Calculated properties

Formula  Space group  Case  Method  Remark  Result
NbSiC2  P3m1  neutral v(C) center (site 4 of 6), 48-atom cell, chemical potentials of the pure elements  r2SCAN meta-GGA  doubtful: it includes the strain energy of another functional's geometry  formation enthalpy 0.45 eV
Li2Pd4ZnSn  R-3m  -  DFT (PBEsol)  -  a-axis length 4.315 angstrom; cell length c 21.18 angstrom
In3AlPAs3  P3m1  neutral In vacancy (site 1 of 3), 32-atom cell, from the pure elements  PET-OMat-S (machine-learned potential)  -  formation enthalpy 3.04 eV
AuSe  C2/m  -  DFT (PBEsol)  -  minimum interatomic distance 2.451 angstrom
Cd3SSeTe  Cm  -  PET-MAD-S 1.6 (machine-learned potential)  without LO-TO splitting  highest optical phonon frequency at Γ 260 cm-1
Al3PAs2  I-4m2  (100) surface plane, thickness t = 7.9 Å  DFT (PBEsol)  -  electron affinity χ 4.40 eV
Al6AsP5  Cm  -  PBE0@PBE  -  calculated E_gap 2.86 eV
Ti5Ge3  P63/mcm  neutral Ge(Ti) center (8-fold site), 32-atom supercell  DFT (PBEsol)  -  mean radial displacement of the defect's first coordination shell (positive outward) 0.032 angstrom; maximum atomic displacement in the host lattice 0.097 angstrom
SrCaTi2O6  -  (100) slab, thickness of about 8 Å, with substitution of the outermost O by S  DFT (PBE)  -  calculated E_gap 1.36 eV
SnSi5  P3m1  (11-20) surface plane, H-terminated 7.9 Å slab  r2SCAN meta-GGA  -  ionization potential 4.83 eV
GaAl2B5N8  Pm  -  r2SCAN meta-GGA  -  volume per atom 7.7 Å3/atom
SrHfSb2  R-3m  neutral Hf vacancy, 28-atom cell  r2SCAN+rVV10  -  density of states within about 0.4 eV of the Fermi energy 0.384 states/eV per atom
TiSiGe  F222  -  PW91  doubtful: it includes the strain energy of another functional's geometry  ΔEf -0.43 eV/atom
Mo3TlSe3  P63/m  (0001) surface plane, thickness t = 4.5 Å  DFT (PBEsol)  -  average distance from each atom to its closest neighbor 2.589 angstrom; vertical distance between the film's topmost and bottommost nuclei 2.373 angstrom; minimum interatomic distance 2.511 angstrom
Tl6Al4Ga2S3Se9  Cm  -  r2SCAN+D3(BJ)  -  ΔEf -0.49 eV/atom
TaNbC  P3m1  (11-20) surface plane, thickness t = 6.2 Å  DFT (PBEsol)  -  surface formation energy 3.64 J m⁻²